| Crystal | Symmetry | Method | Result |
|---|---|---|---|
| ZrPd5Sb | P4/mmm | r2SCAN meta-GGA | average atomic basin volume of zirconium from Bader analysis 12.5 Å³; average atomic basin volume of palladium from Bader analysis 17.9 Å³; average atomic basin volume of antimony from Bader analysis 20.2 Å³ |
| CaGa4S7 | Pmn21 | r2SCAN meta-GGA | gallium 4s occupation number per atom 1.0; occupied Ga 4s band center relative to the valence band maximum -7.18 eV; gallium 4p occupation number per atom 1.7; sulfur 3p occupation number per atom 4.7; occupied S 3p band center relative to the valence band maximum -1.92 eV |
| Ba2OI2 | Ibam | r2SCAN+rVV10 | energy separation between the two highest valence bands 0.06 eV |
| LaMgZn2Ge2 | P-3m1 | r2SCAN meta-GGA | dip position in the reflection spectrum 530 nm; R at the reflectance dip 50 % |